First-principles data

We ran rSCAN on CuAl (space group #221) ((001) in-plane biaxial strain of +0.8%) and found that its density of states within about 0.2 eV of the Fermi level is 0.281 states/eV per atom and its mean Fermi velocity is 9.007 10⁵ m/s.

When Pd3Se2 (space group R32) (at 10 GPa) is calculated with DFT-HSE06, the density of states within about 0.2 eV of the Fermi level is 0.270 states/eV per atom.

When CaRhAl5 (space group #123) is calculated with DFT-r2SCAN, the density of states within about 0.2 eV of the Fermi level is 0.305 states/eV per atom.

We ran DFT-r2SCAN on MnAl (space group #221) ((110) in-plane biaxial strain of -0.8%) and found that its density of states within about 0.2 eV of the Fermi level is 0.512 states/eV per atom, its mean Fermi velocity is 5.512 10⁵ m/s, its spin polarisation near the Fermi level is -40.66 %, its largest spin moment on one atom is 3.379 μB and its mean in-plane stress, positive in tension is -2.007 GPa. Experiment gives unstrained MnAl (τ, P4/mmm) an ordered moment of 1.94 μB (for Mn).

When Ca2P (space group #141) is calculated with r²SCAN+SOC, the density of states within about 0.2 eV of the Fermi level is 0.884 states/eV per atom.

We ran DFT-r2SCAN on Zr3Pt2RuZn3 (space group #189) and found that its density of states within about 0.2 eV of the Fermi level is 0.704 states/eV per atom.

We ran DFT-r2SCAN on Ag5Sn (space group #155) ((10-10) in-plane biaxial strain of +2.4%) and found that its density of states within about 0.2 eV of the Fermi level is 0.258 states/eV per atom, its energy relative to the unstrained cell is 7.714 meV/atom and its mean in-plane stress, positive in tension is 2.809 GPa.

We ran DFT-r2SCAN on SrN2 (space group #139) and found that its density of states within about 0.2 eV of the Fermi level is 0.496 states/eV per atom, its mean Fermi velocity is 5.251 10⁵ m/s, its Drude plasma energy (mean over directions) is 5.097 eV, its Drude plasma energy (in the basal plane) is 4.247 eV, its Drude plasma energy (along c) is 6.469 eV and its resistivity times mean free path, ρλ (mean over directions) is 11.09 10⁻¹⁶ Ω m².

When ScAgCuSi (space group #216) is calculated with DFT-PBEsol, the density of states within about 0.2 eV of the Fermi level is 0.299 states/eV per atom, the mean Fermi velocity is 7.648 10⁵ m/s, the Drude plasma energy (mean over directions) is 5.581 eV and the resistivity times mean free path, ρλ (mean over directions) is 12.42 10⁻¹⁶ Ω m².

When NbVSi (space group #129) is calculated with DFT-PBEsol, the density of states within about 0.2 eV of the Fermi level is 0.524 states/eV per atom, the Drude plasma energy (mean over directions) is 4.034 eV, the Drude plasma energy (in the basal plane) is 4.027 eV, the Drude plasma energy (along c) is 4.048 eV, the resistivity times mean free path, ρλ (mean over directions) is 13.48 10⁻¹⁶ Ω m² and the resistivity times mean free path, ρλ (in the basal plane) is 13.65 10⁻¹⁶ Ω m².

When ordered Ti0.5Zr0.5Ni (space group #38) (lattice fixed to that of ScZrNi2) is calculated with vdW-DF3-opt1, the density of states within about 0.2 eV of the Fermi level is 0.983 states/eV per atom and the mean Fermi velocity is 2.445 10⁵ m/s.

When WRuAg2 (space group #63) is calculated with OFR2, the density of states within about 0.2 eV of the Fermi level is 0.561 states/eV per atom.

When SnPbSi (space group #164) is calculated with SCAN+rVV10, the density of states within about 0.2 eV of the Fermi level is 0.185 states/eV per atom.

We ran DFT-PBEsol on ordered Hf0.5Zr1.5P (space group #107) (lattice fixed to that of HfTi3P2) and found that its density of states within about 0.2 eV of the Fermi level is 0.456 states/eV per atom, its Drude plasma energy (mean over directions) is 5.092 eV, its Drude plasma energy (in the basal plane) is 5.375 eV, its Drude plasma energy (along c) is 4.473 eV, its resistivity times mean free path, ρλ (mean over directions) is 11.59 10⁻¹⁶ Ω m² and its resistivity times mean free path, ρλ (in the basal plane) is 11.04 10⁻¹⁶ Ω m².

We ran DFT-PBEsol on Sr2CdIn3 (space group #8) and found that its density of states within about 0.2 eV of the Fermi level is 0.376 states/eV per atom, its shear modulus (Hill average) is 26.20 GPa, its Young's modulus (Hill average) is 64.64 GPa, its Drude plasma energy (mean over directions) is 3.172 eV, its resistivity times mean free path, ρλ (mean over directions) is 27.65 10⁻¹⁶ Ω m² and its Poisson's ratio (Hill average) is 0.234.

When Co2NiIn3 (space group #12) is calculated with HISS+SOC, the density of states within about 0.2 eV of the Fermi level is 0.302 states/eV per atom.

When Nb3Pd2 (space group #139) is calculated with r²SCAN-L, the density of states within about 0.2 eV of the Fermi level is 0.777 states/eV per atom.

We ran revTPSS on CdO (space group #225) and found that its density of states within about 0.2 eV of the Fermi level is 0.255 states/eV per atom, its mean Fermi velocity is 2.254 10⁵ m/s and its energy relative to the zinc blende structure is -127.4 meV/atom.

We ran HSEsol on HfZrMoN2 (space group #160) and found that its density of states within about 0.2 eV of the Fermi level is 0.342 states/eV per atom.

We ran r²SCAN+SOC on Nb3HfCN3 (space group #99) and found that its density of states within about 0.2 eV of the Fermi level is 0.417 states/eV per atom.

When Ag7Sn (space group Fm-3m) (+1% biaxial strain in the (111) plane) is calculated with DFT (LDA), the density of states within about 0.2 eV of the Fermi level is 0.248 states/eV per atom, the energy relative to the unstrained cell is 2.224 meV/atom and the mean in-plane stress, positive in tension is 2.092 GPa.

When body-centered cubic Au is calculated with rSCAN, the density of states within about 0.2 eV of the Fermi level is 0.271 states/eV per atom and the mean Fermi velocity is 14.62 10⁵ m/s.

We ran DFT-PBEsol on Pd5Zn (space group Cmmm) and found that its density of states within about 0.2 eV of the Fermi level is 1.062 states/eV per atom, its shear modulus (Hill average) is 58.20 GPa, its Young's modulus (Hill average) is 158.6 GPa, its Poisson's ratio (Hill average) is 0.362, its longitudinal speed of sound in a polycrystal is 4.825 km/s and its transverse speed of sound in a polycrystal is 2.244 km/s.

We ran TASK on Ta2Pb2CGe3 (space group #25) and found that its density of states within about 0.2 eV of the Fermi level is 0.374 states/eV per atom.